Simulation summary

| Formula | Case | Functional | Remark | Ga 2p3/2 core ionization energy (relative to the vacuum level of the surface with no adsorbate, calibrated using one experimental peak) [eV] |
|---|---|---|---|---|
| bare In0.5Ga0.5As (110) substrate | surface Ga atom (bonded to 3 As, and to F of the adsorbate; 0.5 Å below the adsorbate-free surface's top heavy atom) beside reacted SF6 (split into F3S (with no bond to the surface), F (on In), F (on As) and F (on Ga)), adsorption density 0.69 nm⁻² | PBEsol ΔSCF on r2SCAN+rVV10 geometries | its lab check passed, but had no case like this; the alloy is an ordered stand-in; its calibration, in a metal, may not carry over; other products may be lower | 1121.71 |
| bare GaN(10-10) | surface Ga atom (bonded to 3 N, and to O of the adsorbate; 0.1 Å below the adsorbate-free surface's top heavy atom) beside adsorbed atomic O, coverage 1.01 per nm² | HSE06 ΔSCF on r2SCAN+rVV10 geometries | its lab check passed, but had no case like this; its calibration, in a metal, may not carry over | 1122.06 |